{"compound": "tetragonal phosphonium bromide", "space_group": "P4/nmm", "system": "two-dimensional (2D) nanosheet, layer count 1", "method": "r2SCAN+D3(BJ)", "electron effective mass m* [m_0]": 1.06}